## orthorhombic AlGaN$_2$ (010) [wurtzite (10-10)] with a 1T'-MoTe$_2$ (001) overlayer
r2SCAN+rVV10 results
shortest distance across the interface: 3.07 Å
interfacial dipole energy: -0.284 eV

## P-31c Ti3O(0001) on F-43m AlSb(111)B
r2SCAN+rVV10 results
shortest distance across the interface: 2.75 Å
interfacial dipole energy: -0.543 eV